{"compound": "rearranged form of amorphous InGaZnO4 with OH, then modified (added HCl: 5.2 per nm²)", "system": "recoil ejection of ZnCl from the surface, kick along the outward normal to the group ZnCl as a whole, which has 1 Zn-O and 2 Zn-Cl bonds to the surface and whose Zn lies 1.47 Å below the highest atom, 1.16 nm² cell at 0 K", "method": "r²SCAN+rVV10 on r²SCAN geometries", "remark": "not checked against measurements; a learned potential made the glass", "neutral ZnCl removal energy at frozen geometry [eV]": 6.36}
{"compound": "Lu-doped polar orthorhombic HfO2 (Pca2₁) with Lu on 6.25% of cation sites and charge-compensating vacancies on 1.56% of O sites", "system": "(111) film, 0% biaxial strain, one Hf30Lu2O63 SQS, lowest-barrier unconstrained switching path found, 32 f.u.", "method": "PBEsol", "remark": "not checked against measurements", "switching barrier E_b [meV per formula unit]": 43.5}
{"compound": "the aqueous oxidation of the In-Sb bond of InCl2(H2O)-SbH2 (a cluster model of InSb) by Br2", "system": "3 further explicit waters, etchant at 1 mol/L, multistep oxidation", "method": "ωB97M-V/SMD//B3LYP-D4", "remark": "this method missed its lab check; rough, as its top isn't a saddle; the metal has fewer neighbors than in many solids, so may react far more easily than its film; the metal may hold too few waters; ωB97M-V's barriers on metals are below measured ones", "gas-phase electronic energy component of the Gibbs free energy of activation at 25 °C [kJ mol⁻¹]": -110.2, "continuum solvation term of the activation Gibbs energy ΔG‡ at 25 °C [kJ mol⁻¹]": 61.3, "zero-point energy contribution to the Gibbs free energy of activation at 25 °C [kJ mol⁻¹]": 8.3, "thermal enthalpy contribution to ΔG‡ at 25 °C [kJ mol⁻¹]": 0.2, "entropy term (-TΔS) of the free energy barrier at 25 °C [kJ mol⁻¹]": 59.1}
{"compound": "loss of one Cl ligand from Al(N(CH3)2)Cl2* to form Al(N(CH3)2)Cl* and Cl* on Ni2Al3(10-11) with Al termination", "method": "RPBE//rev-vdW-DF2", "activation energy from the adsorbed reactant [eV]": 0.32, "TS energy vs. gas-phase reactant [eV]": -1.47}